r²SCAN run on Ag3TaSe2Te2 (Cmm2), S substituting for Te, 1 in 8 finished: lattice constant a = 8.702 Å, lattice constant b = 9.149 Å, lattice constant c = 6.303 Å, mean distance from the doped site to its 4 nearest neighbours = 2.496 Å, change in volume per atom = -1.163 %